* Pd2Te3 (P-3m1, no. 164), (10-10) face, film thickness 10.6 Å: MACE-MPA-0 (machine-learned potential) surface energy 0.3 J/m2